Relaxed structures from a DFT study of Se on Si's site at the 90° Shockley partial in Si (Fd-3m)

They can include metastable forms and reference structures, such as a clean host or a free molecule. Learned potentials proposed many of the starting structures, and made any amorphous part.

The defect in the dipole's cell (SeSi575), relaxed in r2SCAN:
576
Lattice="18.8433 -18.9121 -0.0004 21.0148 18.9121 -0.0003 0 0 15.3992" pbc="T T T"
Si 16.457 -12.989 0.044
Si 23.083 -12.991 0.043
Si 18.672 -12.202 0.037
Si 25.256 -12.158 0.037
Si 11.93 -9.848 0.03
Si 14.169 -9.048 -0.002
Si 9.705 -5.788 0.046
Si 30.721 5.797 0.042
Si 32.951 6.665 0.045
Si 26.255 9.059 0.001
Si 21.786 9.852 -0.002
Si 28.494 9.858 0.031
Si 15.174 12.163 0.031
Si 21.753 12.213 0.038
Si 17.344 13.004 0.044
Si 23.968 13 0.047
Si 21.008 -16.151 0.098
Si 16.556 -15.349 0.085
Si 7.475 -6.655 0.05
Si 9.695 -3.371 0.067
Si 31.779 -2.874 0.11
Si 5.066 -2.747 0.106
Si 35.36 2.759 0.096
Si 8.647 2.898 0.128
Si 30.731 3.383 0.058
Si 4.34 3.568 0.099
Si 17.232 15.356 0.098
Si 23.869 15.36 0.09
Si 19.412 16.164 0.1
Si 37.955 -0.389 0.176
Si 2.485 0.404 0.185
Si 35.703 0.405 0.232
Si 4.741 -0.391 0.256
Si 31.342 -0.593 0.471
Si 9.09 0.619 0.531
Si 11.359 0.628 1.425
Si 29.088 -0.534 1.465
Si 28.542 -2.769 1.576
Si 15.742 -0.397 1.693
Si 24.67 0.41 1.708
Si 26.371 -5.924 1.848
Si 26.407 -3.588 1.829
Si 13.149 -3.474 1.823
Si 19.904 -3.54 1.83
Si 15.449 -2.742 1.82
Si 22.14 -2.73 1.82
Si 22.41 -0.38 1.763
Si 18.003 0.394 1.757
Si 18.285 2.743 1.818
Si 24.97 2.754 1.826
Si 11.776 2.91 1.785
Si 27.271 3.487 1.828
Si 13.991 3.595 1.804
Si 20.521 3.551 1.831
Si 14.055 5.934 1.845
Si 15.294 -9.84 1.927
Si 21.947 -9.844 1.919
Si 28.52 -9.796 1.866
Si 17.526 -9.055 1.916
Si 24.143 -9.036 1.909
Si 30.748 -6.777 1.851
Si 17.56 -6.692 1.876
Si 24.162 -6.693 1.871
Si 13.085 -5.855 1.878
Si 19.793 -5.899 1.869
Si 20.631 5.91 1.869
Si 27.337 5.866 1.882
Si 16.26 6.701 1.868
Si 22.864 6.702 1.878
Si 9.687 6.799 1.863
Si 16.285 9.044 1.908
Si 22.898 9.065 1.918
Si 11.9 9.812 1.875
Si 25.13 9.85 1.929
Si 18.479 9.854 1.918
Si 17.696 -16.141 2.017
Si 19.893 -15.349 2.014
Si 13.09 -13.02 1.976
Si 19.787 -12.993 1.968
Si 15.318 -12.211 1.963
Si 21.985 -12.198 1.962
Si 10.814 -9.026 1.956
Si 10.827 -6.621 1.959
Si 32.928 -5.99 1.965
Si 6.318 -5.885 1.981
Si 32.842 -3.669 2.011
Si 6.244 -3.513 2.019
Si 34.971 -2.752 2.035
Si 8.466 -2.648 2.028
Si 31.957 2.656 2.018
Si 5.439 2.77 2.035
Si 34.179 3.52 2.008
Si 7.567 3.661 2.041
Si 7.508 5.993 1.969
Si 29.596 6.628 1.956
Si 29.609 9.033 1.957
Si 18.443 12.207 1.961
Si 25.106 12.22 1.966
Si 20.639 13.005 1.969
Si 20.532 15.36 2.014
Si 22.73 16.154 2.021
Si 1.416 -0.397 2.103
Si 39.025 0.412 2.095
Si 34.627 -0.403 2.177
Si 5.806 0.422 2.206
Si 32.351 0.315 2.341
Si 8.086 -0.31 2.389
Si 12.374 -0.305 3.42
Si 28.003 0.326 3.461
Si 25.73 -0.377 3.625
Si 14.667 0.405 3.592
Se 29.655 -3.759 3.733
Si 25.419 -2.721 3.742
Si 12.025 -2.647 3.74
Si 19.078 -0.4 3.689
Si 21.331 0.411 3.693
Si 14.998 2.748 3.721
Si 17.22 3.538 3.746
Si 10.774 3.757 3.736
Si 18.638 -9.842 3.847
Si 25.227 -9.82 3.84
Si 14.168 -9.05 3.848
Si 27.431 -9.05 3.798
Si 20.853 -9.048 3.839
Si 14.197 -6.669 3.807
Si 20.884 -6.69 3.799
Si 27.405 -6.724 3.786
Si 29.659 -6.194 3.815
Si 16.452 -5.903 3.795
Si 23.098 -5.883 3.79
Si 16.552 -3.54 3.751
Si 23.2 -3.527 3.752
Si 18.814 -2.751 3.75
Si 28.385 2.664 3.753
Si 21.607 2.762 3.752
Si 23.867 3.551 3.756
Si 17.326 5.894 3.788
Si 23.97 5.913 3.799
Si 10.781 6.063 3.776
Si 13 6.738 3.775
Si 19.539 6.699 3.799
Si 26.224 6.68 3.811
Si 13.006 9.059 3.796
Si 19.572 9.058 3.838
Si 15.204 9.829 3.839
Si 21.786 9.852 3.848
Si 21.008 -16.15 3.948
Si 16.554 -15.349 3.934
Si 16.456 -12.99 3.893
Si 23.085 -12.989 3.893
Si 18.672 -12.202 3.887
Si 25.259 -12.156 3.888
Si 11.928 -9.852 3.88
Si 7.475 -6.655 3.9
Si 9.705 -5.787 3.896
Si 9.695 -3.371 3.917
Si 35.357 2.759 3.946
Si 30.722 3.376 3.907
Si 4.341 3.57 3.95
Si 30.715 5.794 3.891
Si 32.947 6.66 3.896
Si 26.254 9.06 3.85
Si 28.494 9.858 3.881
Si 15.176 12.162 3.887
Si 21.754 12.212 3.888
Si 17.346 13.001 3.892
Si 23.969 13 3.897
Si 17.238 15.353 3.941
Si 23.869 15.36 3.939
Si 19.415 16.164 3.944
Si 31.895 -2.825 3.982
Si 5.066 -2.747 3.956
Si 37.953 -0.389 4.023
Si 2.483 0.405 4.037
Si 8.648 2.898 3.978
Si 4.739 -0.391 4.107
Si 35.698 0.404 4.079
Si 31.312 -0.588 4.325
Si 9.091 0.619 4.38
Si 29.059 -0.57 5.307
Si 11.36 0.628 5.275
Si 15.742 -0.396 5.543
Si 22.396 -0.382 5.617
Si 18.003 0.395 5.608
Si 24.651 0.412 5.566
Si 11.777 2.91 5.635
Si 28.521 -9.8 5.723
Si 17.558 -6.694 5.725
Si 24.16 -6.692 5.721
Si 13.085 -5.855 5.728
Si 19.79 -5.901 5.719
Si 26.369 -5.925 5.715
Si 26.436 -3.59 5.657
Si 13.149 -3.474 5.673
Si 19.899 -3.542 5.681
Si 28.636 -2.84 5.724
Si 15.449 -2.742 5.669
Si 22.133 -2.732 5.673
Si 18.284 2.743 5.668
Si 24.968 2.757 5.677
Si 27.266 3.492 5.68
Si 13.991 3.594 5.654
Si 20.52 3.551 5.681
Si 14.055 5.933 5.696
Si 20.63 5.91 5.72
Si 27.335 5.87 5.733
Si 16.261 6.7 5.718
Si 22.863 6.702 5.729
Si 9.687 6.795 5.714
Si 11.908 9.79 5.724
Si 13.089 -13.021 5.826
Si 19.787 -12.993 5.818
Si 15.316 -12.212 5.812
Si 21.985 -12.198 5.812
Si 15.293 -9.841 5.777
Si 21.947 -9.843 5.768
Si 17.524 -9.057 5.766
Si 10.814 -9.026 5.806
Si 24.144 -9.036 5.761
Si 30.764 -6.806 5.761
Si 10.827 -6.621 5.808
Si 32.935 -5.991 5.825
Si 6.318 -5.886 5.83
Si 7.508 5.992 5.819
Si 29.596 6.628 5.806
Si 16.285 9.043 5.76
Si 29.609 9.033 5.806
Si 22.898 9.065 5.768
Si 25.129 9.85 5.78
Si 18.479 9.853 5.768
Si 18.443 12.207 5.812
Si 25.106 12.22 5.816
Si 20.639 13.005 5.818
Si 17.694 -16.142 5.867
Si 19.892 -15.349 5.864
Si 32.86 -3.667 5.915
Si 6.244 -3.513 5.868
Si 34.985 -2.754 5.871
Si 8.466 -2.649 5.878
Si 39.017 0.41 5.948
Si 31.953 2.653 5.862
Si 5.439 2.769 5.885
Si 34.176 3.518 5.858
Si 7.567 3.66 5.89
Si 20.53 15.36 5.862
Si 22.729 16.154 5.87
Si 1.411 -0.398 5.954
Si 34.623 -0.407 6.019
Si 5.808 0.422 6.055
Si 8.087 -0.311 6.239
Si 32.34 0.308 6.193
Si 12.373 -0.305 7.27
Si 28 0.324 7.291
Si 14.667 0.404 7.443
Si 19.075 -0.399 7.542
Si 25.722 -0.387 7.47
Si 21.326 0.411 7.548
Si 20.883 -6.692 7.648
Si 27.423 -6.737 7.64
Si 29.641 -6.065 7.649
Si 16.452 -5.903 7.645
Si 23.096 -5.887 7.642
Si 29.68 -3.763 7.599
Si 16.551 -3.54 7.601
Si 23.207 -3.532 7.594
Si 18.813 -2.75 7.601
Si 25.432 -2.732 7.583
Si 12.024 -2.647 7.59
Si 14.997 2.748 7.572
Si 28.39 2.665 7.592
Si 21.605 2.762 7.604
Si 17.219 3.537 7.597
Si 23.866 3.551 7.607
Si 10.774 3.756 7.586
Si 17.325 5.893 7.639
Si 23.968 5.914 7.65
Si 10.781 6.061 7.627
Si 13.002 6.732 7.628
Si 19.539 6.699 7.649
Si 16.455 -12.99 7.743
Si 23.083 -12.992 7.743
Si 18.67 -12.203 7.737
Si 25.255 -12.16 7.738
Si 11.929 -9.851 7.73
Si 18.637 -9.844 7.696
Si 25.224 -9.826 7.691
Si 27.421 -9.055 7.65
Si 14.168 -9.05 7.698
Si 20.852 -9.05 7.688
Si 7.474 -6.655 7.75
Si 14.197 -6.668 7.657
Si 9.705 -5.788 7.745
Si 30.717 5.792 7.741
Si 26.222 6.681 7.662
Si 32.948 6.662 7.745
Si 13.009 9.051 7.654
Si 19.572 9.057 7.689
Si 26.253 9.06 7.701
Si 15.204 9.827 7.691
Si 21.786 9.852 7.698
Si 28.494 9.858 7.731
Si 15.18 12.16 7.746
Si 21.754 12.212 7.738
Si 17.348 13.002 7.744
Si 23.968 13.001 7.746
Si 21.007 -16.151 7.797
Si 16.553 -15.35 7.784
Si 9.695 -3.372 7.766
Si 31.788 -2.871 7.836
Si 5.066 -2.747 7.805
Si 35.356 2.757 7.795
Si 8.648 2.897 7.828
Si 30.725 3.374 7.757
Si 4.34 3.568 7.799
Si 17.239 15.353 7.793
Si 23.868 15.36 7.788
Si 19.416 16.164 7.793
Si 37.943 -0.391 7.877
Si 2.485 0.404 7.884
Si 35.682 0.399 7.933
Si 4.741 -0.391 7.955
Si 31.315 -0.592 8.184
Si 9.091 0.618 8.23
Si 29.052 -0.597 9.132
Si 11.359 0.628 9.125
Si 15.741 -0.397 9.394
Si 24.657 0.409 9.418
Si 26.437 -3.586 9.512
Si 13.148 -3.474 9.524
Si 19.904 -3.541 9.528
Si 28.643 -2.88 9.472
Si 15.449 -2.742 9.52
Si 22.141 -2.733 9.518
Si 22.402 -0.381 9.468
Si 18.002 0.394 9.461
Si 18.284 2.743 9.519
Si 24.968 2.753 9.526
Si 11.776 2.909 9.486
Si 27.27 3.484 9.528
Si 13.991 3.593 9.506
Si 20.519 3.551 9.532
Si 14.056 5.93 9.549
Si 15.294 -9.839 9.627
Si 21.945 -9.845 9.618
Si 28.522 -9.8 9.572
Si 17.525 -9.055 9.616
Si 24.141 -9.038 9.61
Si 30.745 -6.793 9.579
Si 17.559 -6.692 9.575
Si 24.162 -6.695 9.571
Si 13.085 -5.855 9.578
Si 19.792 -5.9 9.568
Si 26.367 -5.923 9.556
Si 20.63 5.91 9.57
Si 27.336 5.864 9.58
Si 16.261 6.699 9.569
Si 22.862 6.703 9.579
Si 9.687 6.796 9.563
Si 16.285 9.042 9.611
Si 22.897 9.066 9.618
Si 11.906 9.804 9.573
Si 18.479 9.853 9.619
Si 25.128 9.852 9.629
Si 17.695 -16.142 9.716
Si 19.892 -15.35 9.714
Si 13.09 -13.018 9.675
Si 19.786 -12.994 9.667
Si 15.318 -12.21 9.663
Si 21.983 -12.199 9.662
Si 10.814 -9.026 9.656
Si 10.827 -6.621 9.658
Si 32.921 -5.981 9.667
Si 6.318 -5.885 9.68
Si 32.866 -3.65 9.74
Si 6.243 -3.513 9.718
Si 34.992 -2.755 9.729
Si 8.465 -2.649 9.728
Si 31.956 2.658 9.717
Si 5.438 2.768 9.735
Si 34.179 3.522 9.708
Si 7.567 3.66 9.74
Si 7.508 5.991 9.669
Si 29.595 6.627 9.655
Si 29.609 9.033 9.656
Si 18.444 12.208 9.663
Si 25.105 12.222 9.666
Si 20.64 13.005 9.669
Si 20.532 15.36 9.712
Si 22.73 16.153 9.72
Si 1.415 -0.398 9.8
Si 39.023 0.411 9.792
Si 34.618 -0.408 9.885
Si 5.807 0.422 9.905
Si 8.087 -0.311 10.089
Si 32.332 0.317 10.056
Si 12.373 -0.305 11.121
Si 28.04 0.316 11.141
Si 25.749 -0.388 11.313
Si 14.666 0.404 11.294
Si 29.657 -3.738 11.415
Si 23.205 -3.527 11.448
Si 18.816 -2.751 11.45
Si 25.426 -2.733 11.429
Si 12.025 -2.647 11.441
Si 19.078 -0.4 11.393
Si 21.331 0.41 11.398
Si 14.998 2.747 11.423
Si 28.396 2.659 11.443
Si 17.219 3.537 11.447
Si 10.774 3.757 11.436
Si 18.638 -9.842 11.546
Si 25.226 -9.824 11.539
Si 14.169 -9.049 11.548
Si 20.853 -9.048 11.538
Si 27.422 -9.048 11.496
Si 14.198 -6.668 11.507
Si 20.885 -6.69 11.498
Si 27.427 -6.728 11.481
Si 29.643 -6.044 11.482
Si 16.453 -5.903 11.495
Si 23.099 -5.883 11.49
Si 16.553 -3.54 11.45
Si 21.607 2.761 11.453
Si 23.868 3.55 11.457
Si 17.325 5.893 11.489
Si 23.97 5.913 11.499
Si 10.781 6.062 11.476
Si 13 6.738 11.477
Si 19.538 6.699 11.499
Si 26.223 6.683 11.508
Si 13.005 9.058 11.499
Si 19.572 9.058 11.539
Si 26.254 9.062 11.548
Si 15.201 9.833 11.538
Si 21.786 9.853 11.548
Si 21.007 -16.151 11.647
Si 16.556 -15.348 11.634
Si 16.457 -12.989 11.593
Si 23.083 -12.992 11.593
Si 18.672 -12.202 11.586
Si 25.255 -12.158 11.587
Si 11.929 -9.85 11.58
Si 7.475 -6.655 11.599
Si 9.705 -5.787 11.595
Si 9.695 -3.371 11.616
Si 35.36 2.761 11.645
Si 30.728 3.38 11.609
Si 4.34 3.568 11.649
Si 30.718 5.796 11.592
Si 32.949 6.663 11.595
Si 28.494 9.858 11.58
Si 15.172 12.166 11.586
Si 21.754 12.213 11.589
Si 17.344 13.003 11.592
Si 23.968 13.001 11.597
Si 17.244 15.355 11.644
Si 23.867 15.36 11.64
Si 19.42 16.164 11.645
Si 31.782 -2.878 11.671
Si 5.065 -2.747 11.656
Si 37.956 -0.39 11.721
Si 2.484 0.404 11.734
Si 8.647 2.897 11.678
Si 4.74 -0.391 11.805
Si 35.703 0.407 11.778
Si 31.338 -0.598 12.057
Si 9.091 0.619 12.08
Si 29.079 -0.591 13.001
Si 11.359 0.628 12.975
Si 15.742 -0.397 13.244
Si 28.648 -2.878 13.307
Si 22.414 -0.382 13.315
Si 18.002 0.394 13.309
Si 24.678 0.407 13.263
Si 11.776 2.91 13.335
Si 28.522 -9.797 13.418
Si 30.741 -6.783 13.416
Si 17.561 -6.692 13.426
Si 24.165 -6.691 13.419
Si 13.085 -5.854 13.428
Si 19.794 -5.899 13.419
Si 26.369 -5.916 13.397
Si 26.439 -3.578 13.361
Si 13.149 -3.474 13.373
Si 19.903 -3.54 13.38
Si 15.45 -2.742 13.369
Si 22.138 -2.731 13.369
Si 18.285 2.743 13.369
Si 24.974 2.754 13.374
Si 27.271 3.495 13.371
Si 13.99 3.596 13.356
Si 20.52 3.551 13.381
Si 14.053 5.935 13.398
Si 20.631 5.91 13.419
Si 27.336 5.872 13.427
Si 16.26 6.701 13.418
Si 22.863 6.702 13.428
Si 9.686 6.799 13.413
Si 11.904 9.813 13.419
Si 13.093 -13.016 13.525
Si 19.787 -12.993 13.517
Si 15.32 -12.209 13.512
Si 21.984 -12.198 13.511
Si 15.295 -9.839 13.477
Si 21.947 -9.843 13.468
Si 17.526 -9.055 13.466
Si 10.814 -9.025 13.506
Si 24.143 -9.035 13.458
Si 10.827 -6.62 13.508
Si 32.92 -5.979 13.516
Si 6.318 -5.885 13.53
Si 7.508 5.992 13.518
Si 29.597 6.63 13.506
Si 16.283 9.044 13.457
Si 29.61 9.034 13.506
Si 22.898 9.065 13.468
Si 25.13 9.85 13.479
Si 18.478 9.855 13.468
Si 18.441 12.209 13.511
Si 25.106 12.22 13.516
Si 20.639 13.005 13.519
Si 17.695 -16.141 13.567
Si 19.892 -15.349 13.563
Si 32.863 -3.65 13.583
Si 6.244 -3.513 13.568
Si 34.99 -2.752 13.576
Si 8.465 -2.649 13.577
Si 39.023 0.412 13.644
Si 31.963 2.659 13.566
Si 5.438 2.769 13.584
Si 34.182 3.525 13.558
Si 7.567 3.661 13.59
Si 20.529 15.36 13.566
Si 22.728 16.154 13.573
Si 1.414 -0.398 13.652
Si 34.645 -0.402 13.723
Si 5.807 0.422 13.755
Si 8.086 -0.311 13.939
Si 32.374 0.325 13.902
Si 12.373 -0.305 14.97
Si 28.057 0.346 14.991
Si 14.666 0.404 15.143
Si 29.663 -3.74 15.234
Si 19.081 -0.399 15.239
Si 25.766 -0.383 15.167
Si 21.334 0.411 15.242
Si 27.421 -9.048 15.344
Si 20.887 -6.689 15.349
Si 27.423 -6.728 15.324
Si 29.637 -6.044 15.325
Si 16.453 -5.902 15.345
Si 23.101 -5.883 15.339
Si 16.554 -3.539 15.301
Si 23.206 -3.527 15.297
Si 18.816 -2.75 15.301
Si 25.432 -2.726 15.277
Si 12.025 -2.647 15.29
Si 14.997 2.748 15.271
Si 28.398 2.686 15.289
Si 21.609 2.761 15.302
Si 17.219 3.538 15.296
Si 23.87 3.55 15.305
Si 10.773 3.758 15.286
Si 17.325 5.894 15.337
Si 23.971 5.913 15.348
Si 10.78 6.064 15.325
Si 12.998 6.743 15.327
Si 19.539 6.699 15.348
Si 13.003 9.065 15.346
Si 18.639 -9.842 15.396
Si 25.224 -9.824 15.388
Si 20.854 -9.048 15.388
Si 14.199 -6.667 15.357
Si 26.225 6.678 15.36
Si 19.572 9.058 15.387
Si 15.203 9.831 15.387
